[HSE06] 4H-carborundum (No. 186), substitutional cadmium on the silicon site, at the h site of Si, total magnetic moment 1 μ_B for q = -1 and 0 μ_B for q = -2: transition level above valence band (-1/-2) = 1.40 eV, transition level below conduction band (-1/-2) = 1.74 eV
[r²SCAN+rVV10] clean Si-Co-Si trilayer-terminated CoSi2(111), surface Co atom (bonded to 7 Si, and to Cl of the adsorbate; 0.5 Å below the adsorbate-free surface's top heavy atom) beside adsorbed atomic Cl, surface concentration Γ = 0.91 nm⁻²: shortest bond length Co-Si = 2.30 Å, longest bond length Co-Si = 2.39 Å, bond length Co-Cl (to the adsorbate) = 2.39 Å
[optB88-vdW//rev-vdW-DF2] surface-bound SiBr2I on (10-11)-oriented hexagonal MoSi2 with silicon termination (remark: the same calculation in rev-vdW-DF2 missed its lab check; the surface itself rearranges; some starts fell apart, so it may be short-lived): formation energy (against HBr(g), SiH4(g), HI(g) and H2(g)) = -3.48 eV
[transition-state theory on PBEsol] individual ruthenium adatom on a two-monolayer pseudomorphic cobalt film on Cu(100) (remark: not checked against measurements; the added element's arrangement is assumed; the prefactor is assumed, and may be tenfold off): rate per path of exchange with a surface atom (25 °C) = 0.013 s⁻¹, rate per path of exchange with a surface atom (100 °C) = 10 s⁻¹, rate per path of exchange with a surface atom (250 °C) = 20000 s⁻¹, rate per path of exchange with a surface atom (400 °C) = 1.3e+06 s⁻¹